Computed values

Q: What does r²SCAN+rVV10//rev-vdW-DF2 give for the reaction Mo((CH3)3CN)* → Mo(CH3C(CH2)(CH3)N)* + H* on Mo(110) (remark: the same calculation in rev-vdW-DF2 missed its lab check; a bond is so stretched that an adsorbate may be little more than its pieces; a ligand is bound by another atom than usual; the barrier may be too low, as DFT didn't follow the whole path)?
A: The E_TS − E_IS, with the adsorbed reactant as initial state is 0.82 eV.

Q: What does DFT (r2SCAN) give for an O atom (bonded to 2 In, 1 Ga and 1 Zn; 3.69 Å from the defect) at an O vacancy holding two H (charge 0; as two H on metals; the missing O was bonded to 3 In and 1 Zn; nearest metals In at 2.1 Å, Zn at 2.3 Å, In at 2.5 Å, In at 2.6 Å and Zn at 3.4 Å) in In-Ga-Zn oxide (amorphous, 1:1:2 metal atomic ratio) (remark: not checked against measurements; a learned potential made the glass; includes a lasting rearrangement of the glass; with the core hole its sign may differ)?
A: The initial-state O 1s binding energy relative to the average for oxygen in the defect-free film is 0.20 eV and the ΔE_B(O 1s, initial state) with respect to the same site in the defect-free cell is 0.00 eV.